crystal & space group & case & theory & result \\
\hline
RbAgTe(001) slab & P4/nmm, tetragonal & - & r²SCAN+rVV10 & semi-local DFT ionization potential (IP) 2.18 eV; electron affinity (semilocal DFT) 0.85 eV \\
ZnInGaSnAs$_{2}$P$_{2}$ & P-42$_{1}$m, tetragonal & - & a fit to the RPA's screening (on r²SCAN's bands) & range-separation parameter of the model dielectric function 1.20 Å⁻¹ \\
Co$_{2}$SnSb(11-22) slab & P-6m2, hexagonal & - & r2SCAN & adsorption energy of intact H$_{2}$ (r²SCAN) -0.28 eV \\
ordered Cd$_{0.0625}$Zn$_{0.9375}$ & P-6m2, hexagonal & pair: Cd Zn & a learned potential & energy cost of the most favorable two-atom site exchange from a machine learning interatomic potential, in cells relaxed by that potential and not by DFT -0.15 eV \\
Li3TaPd3S4 & P-43m & - & r2SCAN & volume per atom 18.0 Å³/atom \\
Sr$_{3}$Cl$_{2}$F$_{4}$ & P4/nmm, tetragonal & - & r²SCAN+rVV10 & G-modulus 32 GPa; Young modulus 82 GPa \\
AlRhO3 & R3c & - & DD-r²SCANH with spin-orbit coupling & theoretical E$_{g}$ 3.52 eV \\
ordered In$_{0.2}$Al$_{0.8}$N & Cmc2$_{1}$, orthorhombic & - & r2SCAN & bulk modulus 195 GPa \\